compound	case	theory	remark	result
amorphous SiO2 with 4.1 OH per nm²	TiBr4 adsorbed on a full inhibitor layer of (dimethylamino)trimethylsilane (bound by SiMe3(NMe2) + H* → SiC3H9* + C2H7N; 2.8 per nm²), 1.45 nm² cell	ωB97M-V//r2SCAN+rVV10	not checked against measurements; one patch of a glass that a learned potential made; the slab has a lower form	molecular E_ads, negative for exothermic adsorption -0.56 eV
(111)-oriented TiN terminated by a full monolayer of NH instead of the next plane of nitrogen	tricarbonyl(trimethylenemethane)ruthenium adsorbed, 0.93 nm² cell, gas at 10 Pa	transition-state theory on r2SCAN+rVV10	not checked against measurements	log10 of the equilibrium fractional coverage of the molecular (non-dissociated) precursor state at 250 °C, ignoring its reactions -8.9
W (110), bare	reaction [C2H3O2]* + Hf(MeCp)2Me2 → Me* + [C2H3O2]Hf(MeCp)2Me* (Hf(MeCp)2Me2 = dimethylbis(methylcyclopentadienyl)hafnium) at a full inhibitor layer of acetic acid (bound by AcOH → C2H3O2* + ½ H2; 7.4 per nm²), less one molecule per cell,, 1.48 nm² cell, gas at 10 Pa	transition-state theory on r2SCAN+rVV10	not checked against measurements; from a constrained structure, not a true saddle; its electronic state is in doubt; the final products' energy is unknown; with estimated vibrations	common logarithm of the net per-site reaction rate in s⁻¹ at 150 °C, competition from other reactions ignored -44.8; common logarithm of the net per-site reaction rate in s⁻¹ at 250 °C, competition from other reactions ignored -36.8; common logarithm of the net per-site reaction rate in s⁻¹ at 350 °C, competition from other reactions ignored -31.4
amorphous HfO₂ with 6.7×10¹⁴ OH/cm²	tris(cyclopentadienyl)lanthanum adsorbed on a full inhibitor layer of butanethiol (bound by BuSH + OH* → C4H9S* + H2O; 3.3 per nm²), 1.19 nm² cell, gas at 10 Pa	transition-state theory on optB88-vdW//r2SCAN+rVV10	not checked against measurements; one patch of a glass that a learned potential made; with estimated vibrations	log10 of the equilibrium fractional coverage of the molecular (non-dissociated) precursor state at 250 °C, ignoring its reactions -1.9